DFT results

With r²SCAN+rVV10, we obtain for Co2ZnGe (Fm-3m, cubic) a DOS near EF (about ±0.2 eV) of 0.591 states/eV per atom and an average electron speed at the Fermi level of 2.596 10⁵ m/s.